Calculated properties

Calculations on the (101) surface of Hf2Ti3Si4 (P41212) with r2SCAN yield a work function of 4.5 eV.
With RPBE, we obtain for the (100) facet of PdGeSb (P2₁/c) a work function of 4.6 eV.
Calculations on the (101̄0) facet of potassium molybdenum selenide KMo₃Se₃ (P6₃/m) with r2SCAN yield a work function of 3.1 eV.
Calculations on the (112̄0) facet of NiAs-type PtSn (P6₃/mmc) with r2SCAN yield a work function of 4.6 eV.
Calculations on the (001) facet of Gd-Pt-Zn compound GdPtZn₂ (Cmcm) with r2SCAN yield a work function of 4.1 eV.
With r2SCAN, we obtain for the (103) surface of NbAuAl2 (P4/mmm) a work function of 4.6 eV.
Calculations on the (011̄1) facet of Ni-Cu compound NiCu₈ (P3̄m1) with r2SCAN yield a work function of 4.7 eV.
With r2SCAN, we obtain for the (101̄4) facet of zeta-phase Ta₄C₃ a work function of 3.5 eV.
Calculations on the (001) facet of yttrium titanium nitride Y₂TiN (Immm) with r²SCAN+rVV10 yield a work function of 2.9 eV.
With r2SCAN, we obtain for the (001) facet of titanium vanadium carbide Ti₅VC₃ (C2/m) a work function of 4.2 eV.
Calculations on the (111) surface of L12 Cu3Ag (Pm-3m) with r2SCAN yield a work function of 4.7 eV.
Calculations on the (110) facet of dirhodium phosphide (Fm3̄m) with r2SCAN yield a work function of 4.8 eV.
In experiments on TiSi2 (Fddd), the work function is 3.95 eV. With r2SCAN, we obtain for the (101̄1) facet of hexagonal C40 titanium disilicide a work function of 4.6 eV.
Calculations on the (331) facet of Sc-Os-Pt compound Sc₂OsPt (Fm3̄m) with r2SCAN yield a work function of 3.9 eV.
Calculations on the (110) facet of Zr-Co-Cu compound Zr₄CoCu (P4/mcc) with r2SCAN yield a work function of 3.2 eV.
With r2SCAN, we obtain for the (101̄0) facet of Rb-Co-Al compound RbCo₂Al₉ (P6/mmm) (no spin) a work function of 3.2 eV.
Calculations on the (11-20) surface of ZrTi3 (P63/mmc) with PBEsol yield a work function of 3.5 eV.
With r2SCAN, we obtain for the (010) facet of hafnium nickel silicide Hf₃Ni₂Si₃ (Cmcm) (no spin) a work function of 3.5 eV.
With r2SCAN, we obtain for the (112̄0) facet of La-Au compound LaAu₃ (P6₃/mmc) a work function of 4.4 eV.
Calculations on the (201) surface of ErPtSi (Pnma) with r2SCAN yield a work function of 3.6 eV.
Calculations on the (112̄3) facet of Sm-Rh-Zn compound Sm₂Rh₃Zn (R3̄m) with r2SCAN yield a work function of 3.5 eV.
Calculations on the (221) facet of V-Mn-Ir compound V₃MnIr₄ (Cmmm) with r2SCAN yield a work function of 4.7 eV.
Calculations on the (31-1) surface of ScTeSe4 (C2/m) with rev-vdW-DF2 yield a work function of 5.5 eV.
Calculations on the (101) facet of Ba-Pt-Bi compound BaPtBi (Pnma) with r²SCAN+rVV10 yield a work function of 2.3 eV.